* Mo3Si (Pm-3n), aluminum-for-molybdenum substitution (AlMo), Δμ_i ≤ 0 and vacancy E_f ≥ 0 as the only bounds on the rich limits, no limits from other compounds: PBEsol on r2SCAN geometries (remark: not checked against measurements) heat of solution of bulk aluminum at the Mo-rich limit 0.98 eV, heat of solution of bulk aluminum at the Si-rich limit 0.49 eV
* surface reaction H2(a) → 2 H(a) on ruthenium (0001) precovered with 1.9 hfac per square nanometre, 1.59 nm² cell, hfac: hexafluoroacetylacetonate: RPBE//rev-vdW-DF2 (remark: the clean surface's value is doubtful; the clean surface's cell may differ in width) difference in gas-referenced transition-state energy between the covered and clean surfaces (covered − clean) 0.10 eV
* GaAs, antimony-for-gallium substitution (SbGa), lowest formation energy configuration for each q: DFT-HSE06 CTL (+1/0) referenced to the valence band edge, cell volume changed hydrostatically by -1.5% 1.115 eV, CTL (+1/0) referenced to the valence band edge, cell volume changed hydrostatically by +1.5% 1.072 eV, (+1/0) charge transition level above the VBM at -2% biaxial strain in the (001) plane 1.033 eV, (+1/0) charge transition level above the VBM at +2% biaxial strain in the (001) plane 0.912 eV, ε(+1/0) − E_VBM under [110] uniaxial stress at -1% strain 1.036 eV, ε(+1/0) − E_VBM under [110] uniaxial stress at +1% strain 1.042 eV
* Ca-doped InAs (F-43m, 2.8×10²⁰ cm⁻³, 1.56% of In sites substituted), periodic dopant array, charge state q = 0, cell fixed to the undoped r2SCAN+rVV10 lattice, no SOC: TASK on r2SCAN geometries (remark: not checked against measurements) hole–dopant scattering potential (rms matrix element × cell volume) for states 0.45 Å⁻¹ apart and 0.17 eV from the band edge 28 eV Å³
* ZrSi2 (Cmcm), isolated 1.19 nm thick (110) slab, 20 atomic layers, symmetric Si termination, as-cut d_12 = 0.37 Å to the subsurface Si layer: DFT-r2SCAN separation of atomic planes 1 and 2 from the top after relaxation 0.333 Å, separation of atomic planes 2 and 3 from the top after relaxation 1.014 Å, separation of atomic planes 3 and 4 from the top after relaxation 0.331 Å
* indium zinc oxide (amorphous, 1 In per 5 Zn), O atom (neighbours Zn at 1.96 Å (which has 5 O), Zn at 2.00 Å (4 O), In at 2.10 Å (5 O), In at 2.35 Å (6 O)), undefected host, quenched structure no. 6: r2SCAN ΔSCF (remark: not checked against measurements; a learned potential made the glass) O 1s binding energy relative to the average for oxygen in the defect-free film -0.25 eV
* Ge(100)-(2×1), with one OH and one H on each dimer, and every OH on the same side of the row, surface Ge atom (bonded to O and 2 Ge, and to F of the adsorbate; 1.7 Å below the adsorbate-free surface's top heavy atom) beside reacted ClF3 (split into ClF (with no bond to the surface) and 2 × F (on Ge)), coverage 0.78 per nm²: r2SCAN on r2SCAN+rVV10 geometries (remark: other products may be lower) net Bader charge of the germanium atom in the ground state 1.18 e, Bader charge of Ge with the core hole (hole charge included) 1.13 e
* baddeleyite (ZrO2), sulfur-for-oxygen substitution (SO), charge +1, spin 1/2, on the O site with 3 Zr at a mean 2.09 Å, about C1 symmetry, nucleus: O with 4 Zr at 2.18 to 2.28 Å, 2.86 Å from the atom with the most spin: DFT-HSE06 (remark: this charge is never the stable one) oxygen-17 hyperfine interaction tensor eigenvalue closest to zero -9.85 MHz, ¹⁷O principal hyperfine coupling constant (middle by magnitude) -9.90 MHz, ¹⁷O A-tensor eigenvalue of largest magnitude -31.3 MHz, A_iso^core(¹⁷O) 5.84 MHz